DFT results

a single Cr adatom at an A step (with a square microfacet) of Pd(111) / transition-state theory on PBEsol (remark: the same calculation in r2SCAN+rVV10 missed its lab check on barriers) / hop frequency per pathway along the bottom of the step at 25 °C: 3800 s⁻¹ / hop frequency per pathway along the bottom of the step at 100 °C: 260000 s⁻¹ / hop frequency per pathway along the bottom of the step at 250 °C: 3.1e+07 s⁻¹ / hop frequency per pathway along the bottom of the step at 400 °C: 4.5e+08 s⁻¹